Simulation summary

- second transition state in the aqueous cleavage of the Al-Sb bond of Al(OH)2(H2O)-SbH2 (a cluster model of AlSb) by acid hydrolysis with H3O⁺, 3 further explicit waters, etchant at 1 mol/L, hydrolysis; at this point: H transfer: B3LYP-D4/C-PCM Al–Sb distance to the leaving group 4.478 Å, magnitude of the imaginary vibrational frequency 890 cm⁻¹